DFT results

- hydrogenated amorphous silicon carbonitride (SiCN:H) with 39% H (modelled as Si36N22C28H54), reaction Si-H + HF → Si-F + H2 of one molecule with one Si-H bond, at one 1.49 Å bond picked for a low transition state, with the attacked Si bonded to 1 H, 2 N and 1 C, and the leaving H to 1 Si: r2SCAN+rVV10 (remark: the glass is a bond-switching model; other bonds change too; the highest of 2 saddles; rough, as the saddle's unstable mode wasn't resolved) transition-state ΔZPE with respect to the free molecule and the bare glass -0.05 eV
- amorphous GeS2, reaction S-S + HF → S-F + H-S of one molecule with one S-S bond, at one 2.05 Å bond picked for a low transition state and as typical, with the attacked S bonded to 1 S and 1 Ge, and the leaving S to 1 S and 1 Ge at an angle of 100° to the bond: r2SCAN+rVV10 (remark: a learned potential made the glass; other bonds change too; the highest of 2 saddles; a higher saddle may lie on the way) transition-state ΔZPE with respect to the free molecule and the bare glass -0.02 eV
- 4H-SiC(0001) with H on all other sites, reaction C3H8(g) → CH(CH3)2* + H* (dissociative adsorption) at two neighbouring top atoms (bare Si and bare Si), 0.98 nm² surface cell: r2SCAN+rVV10 (remark: its electronic state is in doubt) ZPE correction to the transition state energy, referenced to the separated reactants -0.19 eV, zero-point vibrational contribution to ΔE_ads in the pre-reaction state -0.01 eV, zero-point vibrational contribution to the energy of reaction, with the separated reactants as the zero of energy and the product as the final state -0.07 eV
- Cu(100), with half a layer of Cl in fourfold hollows (c(2×2)), reaction Cl* + BuSH → SBu* + HCl (BuSH = butanethiol), 1.01 nm² cell: r2SCAN+rVV10 ZPE correction to the transition-state energy, relative to the separated reactants -0.02 eV
- Hf2Si2O5N2 (amorphous), reaction Hf-O + H2O → Hf-OH + H-O of one molecule with one Hf-O bond, single typical site: bond length 2.11 Å, Hf under attack with 4 O and 2 N neighbors, departing O with 1 Si and 2 Hf neighbors at 97° and 100° to the bond: r2SCAN+rVV10 (remark: a learned potential made the glass; other bonds change too; rough, as the saddle's unstable mode wasn't resolved; the attacked bond doesn't fully break; a higher saddle may lie on the way) transition-state ΔZPE with respect to the free molecule and the bare glass 0.06 eV
- amorphous carbon-doped silicon oxide (SiCOH) with a methyl/Si molar ratio of two thirds (represented by Si27C18O45H54), reaction Si-O + HBr → Si-Br + H-O of one molecule with one Si-O bond, scission of a representative 1.62 Å bond, with 3 O and 1 C around the attacked silicon and 2 Si subtending 150° at the leaving oxygen: r2SCAN+rVV10 (remark: the glass is a bond-switching model; rough, as the saddle's unstable mode wasn't resolved) transition-state ΔZPE with respect to the free molecule and the bare glass 0.13 eV
- Si4O5N2 (amorphous), reaction Si-O + HF → Si-F + H-O of one molecule with one Si-O bond, scission of a representative 1.61 Å bond, with 2 O and 2 N around the attacked silicon and 2 Si subtending 167° at the leaving oxygen: r2SCAN+rVV10 (remark: a learned potential made the glass; other bonds change too; a higher saddle may lie on the way) transition-state ΔZPE with respect to the free molecule and the bare glass 0.04 eV
- amorphous Si42C10O64 cell representing H-free SiOC with 9 at.% C, reaction Si-O + H2O → Si-OH + H-O of one molecule with one Si-O bond, for one representative 1.63 Å Si–O bond, attacked Si coordinated by 4 O, leaving O by 2 Si, Si–O–Si angle 134°: r2SCAN+rVV10 (remark: the glass is a bond-switching model; the attacked bond doesn't fully break) transition-state ΔZPE with respect to the free molecule and the bare glass 0.00 eV, ΔZPE of reaction (vs. free molecule + bare glass) 0.12 eV
- hydrogenated amorphous silicon carbonitride (a-SiCN:H, 21 at.% H, Si46N32C26H28 cell), reaction Si-N + H2O → Si-OH + H-N of one molecule with one Si-N bond, one bond chosen as representative, 1.79 Å long, coordination 4 N at the attacked Si and 3 Si at the leaving N, angles to the bond at that N 115° and 124°: r2SCAN+rVV10 (remark: the glass is a bond-switching model; this glass's gap and easiest reactions may be those of defects) transition-state ΔZPE with respect to the free molecule and the bare glass 0.01 eV, ΔZPE of reaction (vs. free molecule + bare glass) 0.12 eV
- amorphous SiO_x (x = 1.5) in a supercell of composition Si44O66, reaction Si-Si + H2O → Si-OH + H-Si of one molecule with one Si-Si bond, representative site, bond length 2.33 Å, first shell of attacked Si: 3 O + 1 Si, first shell of leaving Si: 1 O + 3 Si at 104°, 108°, 114° to the bond: r2SCAN+rVV10 (remark: the glass is a bond-switching model; other bonds change too; the highest of 2 saddles) transition-state ΔZPE with respect to the free molecule and the bare glass -0.04 eV
- TiN(111) with a full monolayer of O at the next-layer N lattice sites and 1/3 ML H bonded to O, reaction O-H* + Hf(NO3)4 → O-Hf(NO3)3* + HNO3, 0.93 nm² supercell: r2SCAN+rVV10 ZPE correction to the transition-state energy, relative to the separated reactants 0.00 eV
- amorphous SiO2 with 1.4 free OH per nm², etch step (*O)3Si(OH) + HF(g) + HF(g) → (*O)2SiF(OH) + *OH + HF(g) (HF breaking the Si-O back bond, with a second HF as the proton's relay), at the Si that starts bonded to O at 1.62, O at 1.63, O at 1.65 and O at 1.66 Å, whose 1.66 Å bond breaks, 1.45 nm² cell: r2SCAN+rVV10 (remark: one patch of a glass that a learned potential made; one site of one small amorphous model; the surface is metastable, as it has a lower form) zero-point energy correction to the TS energy with respect to the isolated reactants 0.09 eV, ΔZPE of reaction (isolated reactants to isolated products) 0.12 eV
- bare W(110) slab, reaction C7H5O* + H2O → benzaldehyde + OH* at a full inhibitor layer of benzaldehyde (bound by benzaldehyde → C7H5O* + ½ H2; 2.0 per nm²), 1.48 nm² supercell: r2SCAN+rVV10 ZPE correction to the transition-state energy, relative to the separated reactants -0.05 eV
- Al2SiO5 (amorphous), reaction Si-O + H2O → Si-OH + H-O of one molecule with one Si-O bond, at one 1.61 Å bond between the attacked Si (bonded to 4 O) and the leaving O (bonded to 1 Si and 1 Al, bond angle 122°), selected for its low transition state: r2SCAN+rVV10 (remark: a learned potential made the glass; other bonds change too; the attacked bond doesn't fully break) transition-state ΔZPE with respect to the free molecule and the bare glass 0.01 eV, ΔZPE of reaction (vs. free molecule + bare glass) 0.13 eV
- La2Si2O7 (amorphous), reaction Si-O + H2O → Si-OH + H-O of one molecule with one Si-O bond, single site picked for low TS energy, d(Si–O) = 1.61 Å, attacked Si coordination 4 O, leaving O coordination 1 Si + 2 La, angles to the bond at that O = 115°, 144°: r2SCAN+rVV10 (remark: a learned potential made the glass; other bonds change too; the highest of 2 saddles; the attacked bond doesn't fully break) transition-state ΔZPE with respect to the free molecule and the bare glass 0.07 eV
- B- and P-doped silica glass with B:P:Si = 3:2:14 (simulated as Si28B6P4O75), reaction Si-O + HF → Si-F + H-O of one molecule with one Si-O bond, for one representative 1.61 Å Si–O bond, attacked Si coordinated by 4 O, leaving O by 2 Si, Si–O–Si angle 137°: r2SCAN+rVV10 (remark: the glass is a bond-switching model; the highest of 2 saddles; rough, as the saddle's unstable mode wasn't resolved) transition-state ΔZPE with respect to the free molecule and the bare glass 0.09 eV
- clean Si(001)-(2×1) surface, reaction NH3(g) → NH2* + H* (dissociative adsorption; NH2 goes to the Si atom and H to the Ge atom) at neighbouring atoms of two dimers in one row (bare Si and bare Ge), 2.36 nm² surface cell: r2SCAN+rVV10 ZPE correction to the transition state energy, referenced to the separated reactants -0.05 eV
- amorphous SiBCN with 8% H (modelled as Si28B24N54C8H10), reaction B-N + H2O → B-OH + H-N of one molecule with one B-N bond, at one 1.43 Å bond picked as typical, with the attacked B bonded to 3 N, and the leaving N to 3 B at angles of 111° and 123° to the bond: r2SCAN+rVV10 (remark: the glass is a bond-switching model; this glass's gap and easiest reactions may be those of defects; the attacked bond doesn't fully break) transition-state ΔZPE with respect to the free molecule and the bare glass -0.01 eV, ΔZPE of reaction (vs. free molecule + bare glass) 0.13 eV
- amorphous ZrSiO4, reaction Zr-O + H2O → Zr-OH + H-O of one molecule with one Zr-O bond, at one 2.12 Å bond picked as typical, with the attacked Zr bonded to 7 O, and the leaving O to 3 Zr at angles of 109° and 132° to the bond: r2SCAN+rVV10 (remark: a learned potential made the glass; other bonds change too; rough, as the saddle's unstable mode wasn't resolved; the attacked bond doesn't fully break; includes a lasting rearrangement of the glass) transition-state ΔZPE with respect to the free molecule and the bare glass 0.10 eV
- TiO2 (amorphous), reaction Ti-O + HF → Ti-F + H-O of one molecule with one Ti-O bond, one bond chosen for product stability, 1.79 Å long, coordination 5 O at the attacked Ti and 2 Ti at the leaving O, angle at that O 138°: r2SCAN+rVV10 (remark: a learned potential made the glass; other bonds change too; the attacked bond doesn't fully break) transition-state ΔZPE with respect to the free molecule and the bare glass -0.01 eV, ΔZPE of reaction (vs. free molecule + bare glass) 0.11 eV
- bare Ru(0001) slab, reaction C6H6N* + H2 → aniline + H* at a full inhibitor layer of aniline (bound by aniline → C6H6N* + ½ H2; 1.9 per nm²), 1.57 nm² supercell: r2SCAN+rVV10 ZPE correction to the transition-state energy, relative to the separated reactants 0.05 eV
- PSG with a 1:8 P:Si atomic ratio (modeled as Si32P4O74), reaction Si-O + H2O → Si-OH + H-O of one molecule with one Si-O bond, at one Si–O–P site with a 130° angle, chosen for a low-energy product, scissile bond 1.65 Å, 4 O on the attacked Si, 1 P and 1 Si on the leaving O: r2SCAN+rVV10 (remark: the glass is a bond-switching model; rough, as the saddle's unstable mode wasn't resolved) transition-state ΔZPE with respect to the free molecule and the bare glass 0.02 eV
- amorphous HfSiO4, reaction Hf-O + HCl → Hf-Cl + H-O of one molecule with one Hf-O bond, at one 2.11 Å bond picked as typical, with the attacked Hf bonded to 6 O, and the leaving O to 1 Si and 2 Hf at angles of 92° and 135° to the bond: r2SCAN+rVV10 (remark: a learned potential made the glass; the attacked bond doesn't fully break) transition-state ΔZPE with respect to the free molecule and the bare glass 0.06 eV
- amorphous SiC:H with a hydrogen content of 42 at.% (simulation cell Si40C44H60), reaction Si-C + H2 → Si-H + H-C of one molecule with one Si-C bond, one representative site: d(Si–C) = 1.89 Å, attacked Si neighbors 4 C, leaving C neighbors 2 H + 2 Si, ∠Si–C–X = 105°, 107°, 115° from this bond: r2SCAN+rVV10 (remark: the glass is a bond-switching model; the highest of 2 saddles) transition-state ΔZPE with respect to the free molecule and the bare glass 0.06 eV
- Cu2O(100) with 5.6 bridging OH per 100 Å² (model for the native oxide on copper), reaction OH* + AcOH → OAc* + H2O (AcOH = acetic acid), 1.43 nm² supercell: r2SCAN+rVV10 ZPE correction to the transition-state energy, relative to the separated reactants -0.01 eV
- amorphous Si30B8O72 (borosilicate glass, 4 B : 15 Si), reaction Si-O + HF → Si-F + H-O of one molecule with one Si-O bond, for one representative 1.63 Å Si–O bond, attacked Si coordinated by 4 O, leaving O by 2 Si, Si–O–Si angle 126°: r2SCAN+rVV10 (remark: the glass is a bond-switching model; the highest of 2 saddles) transition-state ΔZPE with respect to the free molecule and the bare glass 0.01 eV
- clean Si(001)-2×1, with one Ga atom in the nearest like top site that isn't bonded to the site, reaction PH3(g) → PH2* + H* (dissociative adsorption) at the two atoms of one dimer (bare Si and bare Si), 2.36 nm² cell: r2SCAN+rVV10 ZPE correction to the transition state energy, referenced to the separated reactants 0.00 eV, zero-point vibrational contribution to the energy of reaction, with the separated reactants as the zero of energy and the product as the final state 0.06 eV
- OSG network (SiCOH) of composition Si32C16O48H32 whose bridging units are 25% CH2, reaction Si-O + HCl → Si-Cl + H-O of one molecule with one Si-O bond, scission of a representative 1.63 Å bond, with 3 O and 1 C around the attacked silicon and 2 Si subtending 140° at the leaving oxygen: r2SCAN+rVV10 (remark: the glass is a bond-switching model; the attacked bond doesn't fully break) transition-state ΔZPE with respect to the free molecule and the bare glass 0.11 eV, ΔZPE of reaction (vs. free molecule + bare glass) 0.14 eV
- Al3O3N (amorphous), reaction Al-O + H2O → Al-OH + H-O of one molecule with one Al-O bond, single representative site, d(Al–O) = 1.79 Å, attacked Al coordination: 2 O + 2 N, leaving O coordination: 3 Al, ∠Al–O–Al = 89° and 131° to the breaking bond: r2SCAN+rVV10 (remark: a learned potential made the glass; rough, as the saddle's unstable mode wasn't resolved; the attacked bond doesn't fully break) transition-state ΔZPE with respect to the free molecule and the bare glass 0.10 eV
- amorphous Ta2O5, reaction Ta-O + H2O → Ta-OH + H-O of one molecule with one Ta-O bond, at one 2.06 Å bond picked for a low transition state, with the attacked Ta bonded to 5 O, and the leaving O to 2 Ta at an angle of 139° to the bond: r2SCAN+rVV10 (remark: a learned potential made the glass; other bonds change too; the attacked bond doesn't fully break) transition-state ΔZPE with respect to the free molecule and the bare glass 0.00 eV, ΔZPE of reaction (vs. free molecule + bare glass) 0.10 eV
- hydroxylated monoclinic ZrO2(-111) with 4.5 bridging OH/nm², reaction O-H* + SiH(NMe2)3 → O-SiH(NMe2)2* + HNMe2 (first ligand exchange), 1.33 nm² surface cell: r2SCAN+rVV10 ZPE correction to the transition state energy, referenced to the separated reactants 0.06 eV, ΔZPE of reaction (separated reactants → separated products) -0.01 eV
- amorphous Al2O3 with 7.2 OH per nm², reaction O-H* + InCp → O-In* + CpH (InCp = (cyclopentadienyl)indium), 1.11 nm² cell: r2SCAN+rVV10 (remark: one patch of a glass that a learned potential made; the slab has a lower form) ZPE correction to the transition-state energy, relative to the separated reactants -0.12 eV